{"compound": "NbMo2", "space_group": "Cmcm", "system": "at 6 GPa", "method": "DFT-r2SCAN", "remark": "without LO-TO splitting", "highest zone-center phonon [cm-1]": 275}
{"compound": "PbAg2MgSe4", "space_group": "I-42m", "method": "LAK", "calculated band gap [eV]": 0.00}
{"compound": "ZnIn", "space_group": "Pmmn", "system": "on the lattice of InSn", "method": "DFT-HSE06", "density of states within about 0.2 eV of the Fermi level [states/eV per atom]": 0.455, "mean Fermi velocity [10⁵ m/s]": 11.26}
{"compound": "Al4GaN2P3", "space_group": "I-4m2", "method": "DFT-r2SCAN", "volume [Å³/atom]": 15.8}